Calculated properties

- Al vacancy near the pseudomorphic Al₀.₂₅Ga₀.₇₅N/GaN(0001) interface, GaN (0001̄) N-face against Al₀.₂₅Ga₀.₇₅N, interface 2, 6.1 Å into Al₀.₂₅Ga₀.₇₅N, site bonded to 4 N: HSE06 hybrid DFT (remark: one site in one model) spin-only total magnetic moment of the supercell, charge state 0 3 Bohr magnetons, R_min(N-N) across the vacancy (charge 0) 3.43 angstrom, largest atomic Hirshfeld spin population, on N, charge state 0 0.62 Bohr magnetons
- extra O atom at an interstitial site near the amorphous ZrO₂/amorphous SiO₂ interface, 0.6 Å deep in the amorphous ZrO₂ measured from interface #1, number of bonds: 2 to O for charge +2 e, 2 to Si and 1 to Zr for charge -2 e: HSE06 hybrid DFT (remark: one site in one model; the defect moves or rebonds away from this site) spin-only total magnetic moment of the supercell, charge state 0 0.00 Bohr magnetons, shortest bond distance from the O atom, to a neighbouring Si, charge state 0 1.601 angstrom, intrinsic atomic orbital (IAO) partial charge of O in charge state 0 -0.84 e
- O vacancy close to the Si(111)/SiO₂ interface, 5.3 Å deep in the a-SiO₂ layer measured from interface 1, bonded to 2 Si: HSE06 hybrid DFT (remark: one site in one model) spin-only total magnetic moment of the supercell, charge state 0 0.00 Bohr magnetons, R_min(Si-Si) across the vacancy (charge 0) 2.47 angstrom
- one F atom on free-standing monolayer h-BN with a 21.8° tilt boundary of pentagons and heptagons, with N-N bonds, the relaxed defect's two sides differ, and one is called the upper, at the transition state for passing through: r²SCAN+rVV10 (remark: bonds of the sheet break open) net spin moment 1 Bohr magnetons
- Al on Si's site near the interface of Si3N4 on the polar faces of Al0.25Ga0.75N, 2.6 Å into the amorphous Si3N4 from interface 1, the metal face, (0001), of Al0.25Ga0.75N against Si3N4, at a site bonded to 4 N: HSE06 hybrid DFT (remark: one site in one model; the defect moves or rebonds away from this site) spin-only total magnetic moment of the supercell, charge state -1 0.00 Bohr magnetons, shortest bond distance from the Al atom, to a neighbouring N, charge state -1 1.737 angstrom, intrinsic atomic orbital (IAO) partial charge of Al in charge state -1 1.11 e
- N_O-F complex near the a-SiO₂/a-InGaZnO₄ interface, 1.3 Å deep in a-InGaZnO₄, measured from interface 1: HSE06 hybrid DFT (remark: one site in one model; its depth differs with its charge) spin-only total magnetic moment of the supercell, charge state +5 1 Bohr magnetons, largest atomic Hirshfeld spin population, on N, charge state +5 0.44 Bohr magnetons
- interfacial N dangling bond backed by three Ga, with F added, in Si₃N₄ on the polar faces of GaN, at a depth of 1.0 Å in GaN, measured from interface 2 between its N face (0001̄) and Si₃N₄: HSE06 hybrid DFT (remark: one site in one model; the passivant doesn't stay bonded at the defect; the defect moves or rebonds away from this site; its depth differs with its charge) spin-only total magnetic moment of the supercell, charge state -1 1 Bohr magnetons, shortest bond distance from the F atom, to a neighbouring Si, charge state -1 1.622 angstrom, intrinsic atomic orbital (IAO) partial charge of F in charge state -1 -0.54 e, largest atomic Hirshfeld spin population, on N, charge state -1 0.64 Bohr magnetons
- an N vacancy near the interface of SiO2 on the polar faces of Al0.25Ga0.75N, 3.9 Å into the Al0.25Ga0.75N from interface 1, the metal face, (0001), of Al0.25Ga0.75N against SiO2, at a site bonded to 2 Al + 2 Ga: HSE06 hybrid DFT (remark: one site in one model) spin-only total magnetic moment of the supercell, charge state +1 0.00 Bohr magnetons, R_min(Ga-Ga) across the vacancy (charge +1) 3.05 angstrom
- N on O's site near the interface of Al2O3 on Al0.25Ga0.75N(0001), 1.0 Å into the amorphous Al2O3 from interface 1, the Ga face, (0001), of Al0.25Ga0.75N against Al2O3, at a site bonded to 2 Al + 1 Ga: HSE06 hybrid DFT (remark: one site in one model) spin-only total magnetic moment of the supercell, charge state +2 1 Bohr magnetons, shortest bond distance from the N atom, to a neighbouring O, charge state +2 1.334 angstrom, intrinsic atomic orbital (IAO) partial charge of N in charge state +2 -0.30 e, largest atomic Hirshfeld spin population, on N, charge state +2 0.60 Bohr magnetons
- an O vacancy near the interface of SiO2 on Si3N4 (model 2), 2.2 Å into the amorphous SiO2 from interface 1, at a site bonded to 2 Si: HSE06 hybrid DFT (remark: one site in one model) spin-only total magnetic moment of the supercell, charge state +1 1 Bohr magnetons, R_min(Si-Si) across the vacancy (charge +1) 3.63 angstrom, largest atomic Hirshfeld spin population, on Si, charge state +1 0.60 Bohr magnetons
- O-vacancy defect near the HfO₂(100) (orthorhombic)/SiO₂ (amorphous) interface, 0.4 Å on the HfO₂ (orthorhombic) side of interface 2, site bonded to 2 hafnium atoms: HSE06 hybrid DFT (remark: one site in one model) spin-only total magnetic moment of the supercell, charge state +1 1 Bohr magnetons, R_min(Hf-Hf) across the vacancy (charge +1) 3.44 angstrom, largest atomic Hirshfeld spin population, on Hf, charge state +1 0.39 Bohr magnetons
- nitrogen substituting for oxygen near the interface of amorphous HfO₂ on amorphous InGaZn₄O₇, 2.8 Å deep in the a-HfO₂ layer measured from interface 2, bonded to 3 Hf and 1 Zn: HSE06 hybrid DFT (remark: one site in one model) spin-only total magnetic moment of the supercell, charge state +4 1 Bohr magnetons, shortest bond distance from the N atom, to a neighbouring O, charge state +4 1.265 angstrom, intrinsic atomic orbital (IAO) partial charge of N in charge state +4 0.08 e, largest atomic Hirshfeld spin population, on N, charge state +4 0.48 Bohr magnetons
- near-interface Ga vacancy, Al₂SiO₅ on (0001) GaN, d = 1.5 Å from interface 2 into GaN, (0001̄) N-face of GaN abutting Al₂SiO₅, NN: 4 N: HSE06 hybrid DFT (remark: one site in one model) spin-only total magnetic moment of the supercell, charge state -1 2 Bohr magnetons, R_min(N-N) across the vacancy (charge -1) 3.39 angstrom, largest atomic Hirshfeld spin population, on N, charge state -1 0.78 Bohr magnetons
- O vacancy with added H near the interface of Hf₀.₅Zr₀.₅O₂/SiO₂ on Si(001), 0.1 Å into the amorphous SiO2 from interface 2, the first interface of SiO2 with Hf0.5Zr0.5O2: HSE06 hybrid DFT (remark: one site in one model; the passivant doesn't stay bonded at the defect; its depth differs with its charge) spin-only total magnetic moment of the supercell, charge state +2 1 Bohr magnetons, shortest bond distance from the H atom, to a neighbouring O, charge state +2 0.981 angstrom, intrinsic atomic orbital (IAO) partial charge of H in charge state +2 0.39 e, largest atomic Hirshfeld spin population, on Zr, charge state +2 0.48 Bohr magnetons
- near-interface Ga vacancy, HfO₂ on (110) GaAs, at 1.1 Å into GaAs off interface 2, the GaAs (110) lower face bordering HfO₂, with bonds to 3 As and 1 O: HSE06 hybrid DFT (remark: one site in one model; the defect moves or rebonds away from this site) spin-only total magnetic moment of the supercell, charge state -1 0.00 Bohr magnetons, shortest O-As distance across the vacancy in charge state -1 3.39 angstrom
- N vacancy near the pseudomorphic Al₀.₅Ga₀.₅N/GaN(0001) interface, 6.0 Å into the Al₀.₅Ga₀.₅N from interface 1, the Ga-face (0001) of GaN against Al₀.₅Ga₀.₅N, site bonded to 2 Al + 2 Ga: HSE06 hybrid DFT (remark: one site in one model) spin-only total magnetic moment of the supercell, charge state +2 1 Bohr magnetons, R_min(Ga-Ga) across the vacancy (charge +2) 3.49 angstrom, largest atomic Hirshfeld spin population, on Ga, charge state +2 0.17 Bohr magnetons
- one H2O molecule on free-standing graphene with a 16-atom hole (four rings, fused as in pyrene) whose 10 rim atoms each carry one F, in the physisorbed state: r²SCAN+rVV10 (remark: the spin state depends on the k-mesh) net spin moment 0.16 Bohr magnetons
- interstitial C near the interface of Al2O3 on 4H-SiC(0001), 3.1 Å into the amorphous Al2O3 from interface 1, the Si face, (0001), of 4H-SiC against Al2O3, bonded to 1 Al + 2 O at charge +2, bonded to 4 Al at charge -4: HSE06 hybrid DFT (remark: one site in one model; its depth differs with its charge) spin-only total magnetic moment of the supercell, charge state +1 1 Bohr magnetons, shortest bond distance from the C atom, to a neighbouring O, charge state +1 1.383 angstrom, intrinsic atomic orbital (IAO) partial charge of C in charge state +1 -0.02 e, largest atomic Hirshfeld spin population, on C, charge state +1 0.56 Bohr magnetons
- Se-substitutional Si in freestanding ML 1T-HfSe₂: HSE06 hybrid DFT (remark: such sites, shapes and spins missed their lab check) total spin magnetisation (q = -2) 0.0 Bohr magnetons, nearest-neighbor Si–Hf distance in charge state -2 2.55 angstrom, atomic charge of Si by Bader partitioning, total charge -2 -1.18 e
- C on O's site with added H near the interface of amorphous Al2O3 on amorphous InGa3Zn2O8, 1.0 Å into the amorphous InGa3Zn2O8 from interface 1: HSE06 hybrid DFT (remark: one site in one model; the passivant doesn't stay bonded at the defect) spin-only total magnetic moment of the supercell, charge state +3 0.00 Bohr magnetons
- N vacancy close to the GaN(0001)/HfO₂ interface, interface 2: N-polar GaN(0001̄) against HfO₂, site 6.2 Å into GaN with 4 Ga neighbours: HSE06 hybrid DFT (remark: one site in one model) spin-only total magnetic moment of the supercell, charge state +3 0.00 Bohr magnetons, R_min(Ga-Ga) across the vacancy (charge +3) 3.86 angstrom
- an O vacancy with added S near the interface of amorphous HfO2 on amorphous In2O3, 2.4 Å into the amorphous In2O3 from interface 1: HSE06 hybrid DFT (remark: one site in one model; its depth differs with its charge) spin-only total magnetic moment of the supercell, charge state +1 1 Bohr magnetons, shortest bond distance from the S atom, to a neighbouring In, charge state +1 2.437 angstrom, intrinsic atomic orbital (IAO) partial charge of S in charge state +1 -0.20 e, largest atomic Hirshfeld spin population, on O, charge state +1 0.43 Bohr magnetons
- V_Si with 2 H atoms added, near the interface of Si₄O₅N₂ on Si(001), in the silicon, 3.4 Å away from interface 1: HSE06 hybrid DFT (remark: one site in one model) spin-only total magnetic moment of the supercell, charge state 0 0.00 Bohr magnetons
- missing Ge atom close to the SiO₂/Ge(001) heterointerface, 0.8 Å into the Ge from interface 1, at a site bonded to 2 Ge + 2 O: HSE06 hybrid DFT (remark: one site in one model; the defect moves or rebonds away from this site) spin-only total magnetic moment of the supercell, charge state -3 1 Bohr magnetons, shortest O-Ge distance across the vacancy in charge state -3 1.81 angstrom, largest atomic Hirshfeld spin population, on Ge, charge state -3 0.16 Bohr magnetons
- O vacancy close to the Ge(110)/GeO₂ interface, 5.2 Å deep in the a-GeO₂ layer measured from interface 1, bonded to 2 Ge: HSE06 hybrid DFT (remark: one site in one model) spin-only total magnetic moment of the supercell, charge state 0 0.00 Bohr magnetons, R_min(Ge-Ge) across the vacancy (charge 0) 2.58 angstrom
- O on N's site beside O on N's site in free-standing monolayer h-BN: HSE06 hybrid DFT (remark: such sites, shapes and spins missed their lab check) total spin magnetisation (q = +2) 0.0 Bohr magnetons, total spin magnetisation (q = +1) 1 Bohr magnetons, total spin magnetisation (q = 0) 0.0 Bohr magnetons, total spin magnetisation (q = -1) 1 Bohr magnetons
- interstitial H near the interface of SiO2 on Si0.5Ge0.5(001) strained to Si, 0.4 Å into the amorphous SiO2 from interface 2, bonded to 1 Si at charge +1, bonded to 1 Si at charge -1: HSE06 hybrid DFT (remark: one site in one model; its rebonding leaves an atom further out short of a bond) spin-only total magnetic moment of the supercell, charge state 0 1 Bohr magnetons, shortest bond distance from the H atom, to a neighbouring Si, charge state 0 1.499 angstrom, intrinsic atomic orbital (IAO) partial charge of H in charge state 0 -0.12 e, largest atomic Hirshfeld spin population, on Ge, charge state 0 0.38 Bohr magnetons
- an N vacancy with added F near the interface of SiO2 on GaN(1-100), 0.5 Å into the GaN from interface 1: HSE06 hybrid DFT (remark: one site in one model) spin-only total magnetic moment of the supercell, charge state +1 1 Bohr magnetons, shortest bond distance from the F atom, to a neighbouring Si, charge state +1 1.693 angstrom, intrinsic atomic orbital (IAO) partial charge of F in charge state +1 -0.46 e, largest atomic Hirshfeld spin population, on Ga, charge state +1 0.28 Bohr magnetons
- O-vacancy defect near the Hf₀.₅Zr₀.₅O₂(100) (orthorhombic)/Al₂O₃ (amorphous) interface, 0.7 Å deep in the a-Al₂O₃ layer measured from interface 1, bonded to 2 Al and 1 Hf: HSE06 hybrid DFT (remark: one site in one model) spin-only total magnetic moment of the supercell, charge state 0 0.00 Bohr magnetons, shortest Al-Hf distance across the vacancy in charge state 0 2.79 angstrom
- interstitial O near the interface of amorphous HfO2 on amorphous InGa3Zn2O8, 2.5 Å into the amorphous HfO2 from interface 1, bonded to 2 Hf + 1 O at charge +2, bonded to 3 Hf + 1 Zn at charge -2: HSE06 hybrid DFT (remark: one site in one model; its depth differs with its charge) spin-only total magnetic moment of the supercell, charge state +2 0.00 Bohr magnetons, shortest bond distance from the O atom, to a neighboring O, charge state +2 1.459 angstrom, intrinsic atomic orbital (IAO) partial charge of O in charge state +2 -0.45 e
- Zn on Al's site near the interface of amorphous Al2O3 on amorphous InGaZn4O7, 1.9 Å into the amorphous Al2O3 from interface 2, at a site bonded to 5 O: HSE06 hybrid DFT (remark: one site in one model) spin-only total magnetic moment of the supercell, charge state +1 0.00 Bohr magnetons, shortest bond distance from the Zn atom, to a neighbouring O, charge state +1 1.895 angstrom, intrinsic atomic orbital (IAO) partial charge of Zn in charge state +1 1.54 e
- Mg_Mo defect in a free-standing 2H-MoSe₂ monolayer: HSE06 hybrid DFT (remark: the spin is unsure; may be a broken-symmetry spin state; such sites, shapes and spins missed their lab check) total spin magnetisation (q = -2) 0.0 Bohr magnetons